amorphous oxide with a metal composition of In:Ga:Zn = 3:2:1, O atom (bonded to 3 In and 1 Zn; 2.29 Å from the defect) at interstitial H (charge +1; as a hydroxyl; nearest metals Zn at 2.3 Å, Ga at 2.4 Å, In at 2.6 Å, Ga at 3.0 Å and In at 3.0 Å); DFT-r2SCAN (remark: not checked against measurements; a learned potential made the glass; without the cell's charged background, about 0.2 eV higher per unit of positive charge; with the core hole its sign may differ); initial-state contribution to the O 1s binding energy shift from the average over O atoms in the defect-free film: -0.17 eV; defect-induced initial-state shift in the O 1s binding energy of the same atom: 0.01 eV
amorphous SiO2 with a surface OH concentration of 4.1 × 10¹⁴ cm⁻², etch step (*O)3SiF + PF5(g) → (*O)2SiF2 + *OPF4 (PF5 breaking the Si-O back bond), Si site, starting coordination 1 F (1.58 Å) + 3 O (1.60, 1.61, 1.63 Å), rupture of the 1.60 Å bond, lateral cell area 1.45 nm²; transition-state theory on rev-vdW-DF2//r²SCAN+rVV10 (remark: r2SCAN+rVV10 missed its lab check on barriers; one patch of a glass that a learned potential made; one site of one small amorphous model; the reference surface relaxed to a lower form; the surface is metastable, as it has a lower form); base-10 logarithm of the reaction rate in s⁻¹ per unoccupied site, starting from the gaseous reactant at 1 Torr and 25 °C: -15.5; base-10 logarithm of the reaction rate in s⁻¹ per unoccupied site, starting from the gaseous reactant at 1 Torr and 250 °C: -9.0; base-10 logarithm of the reaction rate in s⁻¹ per unoccupied site, starting from the gaseous reactant at 1 Torr and 600 °C: -5.4; log10 k (k in s⁻¹, reaction from the adsorbed state, 25 °C): -10.0; log10 k (k in s⁻¹, reaction from the adsorbed state, 250 °C): -1.3; log10 k (k in s⁻¹, reaction from the adsorbed state, 600 °C): 3.4
RhO(acac)* dissociation to Rh(acac)* + O* on the (100) surface of rhodium, acac: acetylacetonate; RPBE//rev-vdW-DF2 (remark: this method puts whole depositions too far uphill); reaction energy for separately adsorbed reactants and products: 0.12 eV
single niobium atom on the (100) face of tungsten; transition-state theory on r²SCAN+rVV10 (remark: this method missed its lab check on barriers; the slab's magnetism may be an artefact); adatom hop rate per path along the easy diffusion direction at 25 °C: 2.8e-14 s⁻¹; adatom hop rate per path along the easy diffusion direction at 100 °C: 5.1e-09 s⁻¹; adatom hop rate per path along the easy diffusion direction at 250 °C: 0.0050 s⁻¹; adatom hop rate per path along the easy diffusion direction at 400 °C: 10 s⁻¹
β-Si3N4(0001) with NH2 and NH coverages of 6.0 and 6.0 nm⁻², band of the wag of NH2 bonded to Hf (2 modes per cell) at the reacting site before the step N-H* + N-Hf(NH2)3* → (N)2Hf(NH2)2* + NH3 (earlier: HfCl4 binds at N-H and loses Cl as HCl, then NH3 replaces the grafted group's Cl with NH2, releasing HCl (three times)), 1.5 nm² per periodic cell; rev-vdW-DF2 (remark: not checked against measurements; less sure, as it couples to atoms that were held); infrared band strength per cell for out-of-plane polarisation: 9.4 km/mol
clean (010) face of beta-Ga2O3, etch step CH3F(g) → CH3 (on 1 O) + F (on 2 Ga), with the surface's Ga-O parted (CH3F breaking its C-F bond), A_cell = 1.37 nm²; r²SCAN+rVV10 (remark: the surface is metastable, as it has a lower form); scissile F–C bond length in the transition structure: 2.10 Å; lower bound for the imaginary wavenumber at the transition state: 435 cm⁻¹
adsorbed CHF3 on bare Al(111), non-dissociative adsorption, θ = 0.91 nm⁻²; r²SCAN+rVV10; minimum non-bonding separation of adsorbate F from surface Al: 3.49 Å; largest adsorption-induced change in C-F bond length: -0.003 Å; largest adsorption-induced change in C-H bond length: 0.002 Å
InSb (F-43m) at a substitutional Hg doping level of 4.5×10²⁰ cm⁻³ (In-site dopant fraction x = 3.12%), neutral dopants in a periodic supercell, lattice constants fixed at the undoped r2SCAN+rVV10 values, without SOC; HSE06 on r²SCAN geometries (remark: not checked against measurements); EF depth below EV (undoped host in the RBA, same hole density p): 0.203 eV; N(EF) of the undoped host with rigid bands at the same hole concentration: 3.5e+21 per eV per cm³
monoclinic HfO2 [P21/c], Tc on Hf's site, charge +1, spin 1, about C1 symmetry, nucleus: O with 1 Tc at 1.93 Å and 2 Hf at 2.14 to 2.20 Å, 1.93 Å from the atom with the most spin; r²SCAN on HSE06 geometries; ¹⁷O quadrupole coupling constant: -4.02 MHz; integrated spin magnetization in the atom's Voronoi volume: 0.085 electrons
a-InZnO (In:Zn = 5:1), Zn atom (bonded to 4 O; 2.51 Å from the defect) at interstitial H (charge -1; as a hydroxyl; nearest metals Zn at 2.5 Å, Zn at 2.6 Å, In at 2.7 Å, In at 2.7 Å and In at 2.8 Å); DFT-r2SCAN (remark: not checked against measurements; a learned potential made the glass; it may ionize in a larger cell; metals trap two of the electrons, and in HSE06 such forms are almost never as stable as charge +1; without the cell's charged background, about 0.2 eV higher per unit of positive charge; with the core hole its sign may differ); initial-state contribution to the Zn 1s binding energy shift from the average over Zn atoms in the defect-free film: 0.07 eV; defect-induced initial-state shift in the Zn 1s binding energy of the same atom: 0.07 eV
a-InGaZnO4 surface at a coverage of 6.9 OH/nm², band of the O-H stretch of OH bonded to Ga (one mode per cell) at the reacting site before the step O-H* + O-SiH3* → (O)2SiH2* + H2 (earlier: SiH3(NiPr2) binds at O-H and loses NiPr2 as HNiPr2), 1.2 nm² per periodic cell; rev-vdW-DF2 (remark: such values missed their lab check in r2SCAN+rVV10; one small patch, and a learned potential made the glass); harm. freq.: 3671 cm⁻¹
GaF3 (01-12) with one GaF3 unit added, reaction Ga(NMe2)* + F* + HNMe2(g) → Ga(NMe2)2* + HF(g) at the added Ga atom (originally bonded to 6 F), 2.01 nm² slab cell; RPBE//r²SCAN+rVV10 (remark: not checked against measurements; a state may be metastable); reaction energy for uptake of the ligand: 0.35 eV
(10-10) surface of ruthenium, initially bare, with 2.2 oxygen atoms added per square nanometer, recoil ejection of O from the surface, T = 0 K, cell area A = 0.92 nm², outward recoil ⊥ surface, outermost O bound to 3 substrate Ru atoms; r²SCAN molecular dynamics (remark: this method missed its lab check on differences between elements' cohesive energies); recoil energy threshold: 6.15 eV
IrO2 [P42/mnm], interstitial I, under 1 bar each of HI and H2, if no compound forms; RPBE on rescaled r²SCAN geometries (remark: not checked against measurements; the small cell strains the interstitial, raising its energy); log₁₀ ceq (dissolved I atoms per host atom, T = 100 °C): -121.6; log₁₀ ceq (dissolved I atoms per host atom, T = 400 °C): -70.0; log₁₀ ceq (dissolved I atoms per host atom, T = 800 °C): -46.0
rock-salt magnesium oxide, tin at the magnesium position, charge +1, spin 1/2, about Oh symmetry, nucleus: Mg with 6 O at 2.09 to 2.11 Å, 5.96 Å from the atom with the most spin, mean of 12 alike; DD-PBE0 on HSE06 geometries (remark: this charge is never the stable one; the isotropic part lacks core polarization); A_iso(²⁵Mg): -0.48 MHz; b(²⁵Mg) = (A∥ − a)/2: -0.02 MHz
aqueous conversion of [MnBr(H2O)5]⁺ (octahedral, sextet) to [MnBr(H2O)6]⁺ (pentagonal bipyramidal, sextet), water in the balanced reaction taken as liquid; PBE0-D3(BJ)/SMD//B3LYP-D4 with no outer waters (remark: not checked against measurements); ΔG°(25 °C): 33.8 kJ mol⁻¹